low-cristobalite SiO2 (101) facet terminated by single silanols at 4.9/nm², C atom (bonded to 3 H and O; one of 3 alike) of intact adsorbed Al(OMe)3, coverage 0.61 per nm² | r2SCAN+rVV10 | bonded C–H distance: 1.09 Å | bonded C–O distance: 1.42 Å | vertical distance above the highest heavy atom of the adsorbate-free surface: 2.4 Å
(2×2)-O_hcp/Ru(0001) at θ_O = 0.25, C atom (bonded to 3 H and Hf) of intact adsorbed HfCp2Me2, coverage 0.99 per nm² | r2SCAN+rVV10 (remark: at best metastable, as a reacted form is lower) | bonded C–H distance: 1.10 Å | bonded C–Hf distance: 2.24 Å | vertical distance above the highest heavy atom of the adsorbate-free surface: 3.8 Å